First-principles data

α-cristobalite SiO2(101) with 4.9 single silanols per nm², band of the Si-O stretch of O bonded to Hf and Si (one mode per cell) at the reacting site after the step Hf-O-H* + GaMe3 → Hf-O-GaMe2* + CH4 (earlier: HfCl4 binds at O-H and loses Cl as HCl, then H2O replaces the grafted group's Cl with OH, releasing HCl (three times)), 1.6 nm² cell by rev-vdW-DF2 (remark: the product may have lower forms) → mean internuclear distance r of the bonds taking part in the stretch 1.623 Å
β-Si3N4(0001) with NH2 and NH coverages of 6.0 and 6.0 nm⁻², band of the Si-N stretch of NH bonded to Hf and Si (one mode per cell) at the reacting site before the step N-Hf(NH2)(NEtMe)2* + NH3 → N-Hf(NH2)2(NEtMe)* + HNEtMe (earlier: Hf(NEtMe)4 binds at N-H and loses NEtMe as HNEtMe, then NH3 replaces the grafted group's NEtMe with NH2, releasing HNEtMe), 1.5 nm² surface cell by rev-vdW-DF2 → mean internuclear distance r of the bonds taking part in the stretch 1.716 Å